A Sb antisite on the Ga site (SbGa) in zinc-blende GaSb (F4̄3m) (charge +2, atom: Sb with 4 Sb at 2.85 Å, part of the defect) was studied in HSE06 ΔSCF on r2SCAN geometries (remark: such values missed their lab check, which had only other elements; one k-point can split like atoms by about 0.3 eV), where its binding-energy shift of the Sb 3d photoemission peak from its position in the defect-free material equals 1.65 eV.